DFT results

crystal  space group  case  functional  electron work function [eV]
rhombohedral Ta3C2 (10-11)  No. 167  4.5 Å film  GGA-PBEsol  3.8
tetragonal Y5GaAl4 (110)  No. 123  5.0 Å film  r²SCAN  3.1